Crystal	System	Theory	Remark	Result
a C dangling bond (backed by three Si) with added CH3 near the interface of SiO2 on the polar faces of 4H-SiC	0.9 Å into the 4H-SiC from interface 2, the C face, (000-1), of 4H-SiC against SiO2	HSE06	one site in one model; the site was built around H, so may be tight; a lower structure may be missing; its depth differs with its charge; not checked against measurements	passivation reaction energy (negative if exothermic) exchanging atoms with graphite and H2 molecules (Fermi level at mid-gap of 4H-SiC) -1.24 eV; ΔE_r of passivation by CH₄ releasing 1/2 H₂ (ΔE_r < 0 exothermic), E_F = midgap of 4H-SiC 0.14 eV
Si_3≡Si• with added CH₃ near the interface of HfO₂ on Si(001)	0.6 Å into the Si from interface 1, the upper (001) face of Si against HfO2	HSE06	one site in one model; the site was built around H, so may be tight; a lower structure may be missing; its depth differs with its charge; not checked against measurements	passivation reaction energy (negative if exothermic) exchanging atoms with graphite and H2 molecules (Fermi level at mid-gap of Si) -0.93 eV; E(products) − E(reactants) for passivation by CH₄ yielding 1/2 H₂, with ε_F at silicon midgap 0.44 eV